DFT results

## Ca2ZrHfO6 [P4/mmm]
MACE-MPA-0 (machine-learned potential) results
lowest optical-branch frequency at the BZ center (negative for an imaginary mode): -158.6 cm⁻¹

## ordered Sn0.5Si0.5C [No. 115], on the lattice of TiSiC2
DFT-PBEsol results
lowest optical-branch frequency at the BZ center (negative for an imaginary mode): 229.6 cm⁻¹

## Al3P2As [No. 119]
PET-OMat-S (machine-learned potential) results
lowest optical-branch frequency at the BZ center (negative for an imaginary mode): 103.1 cm⁻¹

## ordered Sn0.5Ge0.5O [No. 129], +3% biaxial strain in the (001) plane
rev-vdW-DF2 results
lowest optical-branch frequency at the BZ center (negative for an imaginary mode): -124.5 cm⁻¹

## ordered TiPtSi0.5Ge0.5 [No. 115]
DFT-r2SCAN results
lowest optical-branch frequency at the BZ center (negative for an imaginary mode): 114.8 cm⁻¹

## InGa2Al3N6 [P3m1], -0.8% biaxial strain in the (10-10) plane
DFT-r2SCAN results
lowest optical-branch frequency at the BZ center (negative for an imaginary mode): 69.36 cm⁻¹
average high-frequency dielectric constant: 5.029
directionally averaged long-wavelength refractive index: 2.243

## ordered Hf0.75Zr0.25N [No. 221]
DFT-PBEsol results
lowest optical-branch frequency at the BZ center (negative for an imaginary mode): 147.8 cm⁻¹

## PbGe2SiO8 [No. 3]
SevenNet-l3i5 (machine-learned potential) results
lowest optical-branch frequency at the BZ center (negative for an imaginary mode): 116.8 cm⁻¹